Crystal & Symmetry & System & Method & Ionization potential [eV] \\
\hline
BaSn2O3 & Imma & (001) surface, 10.3 Å film & HSE06 & 4.67 \\